Calculated properties

DFT-r2SCAN run on ScIn3Bi2O4 [Amm2] (remark: doubtful: the cell and its end members may not have kept one structure) finished: enthalpy of mixing ΔH_mix from the I4/mmm end members Sc2BiO2 and In2BiO2 = 4.972 meV per atom
DFT-HSE06 run on Sc3InBi2O4 [Amm2] (remark: doubtful: the cell and its end members may not have kept one structure) finished: enthalpy of mixing ΔH_mix from the I4/mmm end members Sc2BiO2 and In2BiO2 = -9.363 meV per atom